First-principles data

1. Li2UN2 (11-20) surface (P-3m1, #164), 3.4 Å film: HSEsol (remark: doubtful: it includes the strain energy of another functional's geometry) surface energy 1.07 J/m2
2. Cs2MgSnTe4 (100) surface (I-42m, #121), 13.6 Å film: N12-SX (remark: doubtful: it includes the strain energy of another functional's geometry) surface energy 0.15 J/m2
3. Ta5Fe (110) surface (P4/mmm, #123), 6.7 Å film: HSE06 hybrid DFT (remark: doubtful: it includes the strain energy of another functional's geometry) surface energy 2.68 J/m2
4. Hf3Ir2CuAl3 (10-10) surface (P-62m, #189), 18.6 Å film: DFT (PBEsol) surface energy 2.38 J/m2
5. MnFeGe (001) surface (Pnma, #62), 11.2 Å film: DFT (PBEsol) surface energy 2.10 J/m2
6. Sc4RhPd3 (110) surface (P4/mmm, #123), 6.8 Å film: r2SCAN+SOC (remark: doubtful: it includes the strain energy of another functional's geometry) surface energy 1.38 J/m2
7. CoPdSi4 (R-3m), (11-20) surface, 7.7 Å film: optB88-vdW (remark: doubtful: it includes the strain energy of another functional's geometry) surface energy 1.27 J/m2
8. FrPbCO3F (11-20) surface (P-6m2, #187), 5.4 Å film: HSE06 hybrid DFT surface energy 0.13 J/m2
9. Ta3V2Mo3 (010) surface (Immm, #71), 6.7 Å film: r2SCAN meta-GGA surface energy 2.86 J/m2
10. NbMo (100) surface (P4/nmm, #129), 6.8 Å film: vdW-DF3-opt2 (remark: doubtful: it includes the strain energy of another functional's geometry) surface energy 2.94 J/m2
11. V2WFe (Fm-3m), (110) surface, 8.3 Å film: SG4 surface energy 3.25 J/m2
12. Cd3S2Te (P63mc), (10-10) surface, 11.1 Å film: DFT (PBEsol) surface energy 0.25 J/m2
13. W4Mo4Cr (001) surface (Fmmm, #69), 13.2 Å film: DFT (PBEsol) surface energy 3.24 J/m2
14. Ru2PtAl3 (101) surface (P4/mmm, #123), 5.7 Å film: DFT (PBEsol) surface energy 2.68 J/m2
15. Mn3IrSi (001) surface (P2_13, #198), 12.5 Å film: GAM (remark: doubtful: it includes the strain energy of another functional's geometry) surface energy 2.24 J/m2
16. NbRu3Ni2Al4 (Amm2), (010) surface, 6.3 Å film: r2SCAN-L (remark: doubtful: it includes the strain energy of another functional's geometry) surface energy 2.06 J/m2